DFT results

## Sr2MnO2Cl2 in I4/mmm, ε_[001] = -1.6%, uniaxial
DFT-PBEsol results
net magnetization: 0.60 μ_B/atom

## GdSc5TeO12 in P1
DFT-PBEsol results
net magnetization: 0.37 μ_B/atom

## Ba2V3O9 in P21, -1% isotropic strain within the (001) plane
DFT-HSE06 results
net magnetization: 0.07 μ_B/atom

## LaBiFeAlO6 in R3
TPSS results
remark: not the ground state
net magnetization: 0.10 μ_B/atom

## Ti4N in Pm-3m, on the lattice of Zr4N
DFT (LDA) results
net magnetization: 0.00 μ_B/atom

## B19 TiAu, +1% isotropic strain within the (001) plane
MS-PBEl results
net magnetization: 0.56 μ_B/atom

## SrMn2Sb2 in P-3m1, -1% isotropic strain within the (0001) plane
DFT-PBEsol results
remark: not the ground state
net magnetization: 1.30 μ_B/atom

## VCl2 in C2/m
PBEsol+SOC results
net magnetization: 0.00 μ_B/atom

## Fe5NiGa2 in I4/mmm, -3% biaxial strain in the (100) plane
r2SCAN+rVV10 results
net magnetization: 1.55 μ_B/atom

## Cs2SrMnI2Br4 in I4/mmm
LDA+U+SOC results
net magnetization: 0.50 μ_B/atom

## FeNi2Se4 in C2/m
DFT-r2SCAN results
remark: doubtful
net magnetization: 0.25 μ_B/atom

## ZrMoS3Te in P3m1
rVV10 results
remark: doubtful: two programs disagree under rVV10
net magnetization: 0.11 μ_B/atom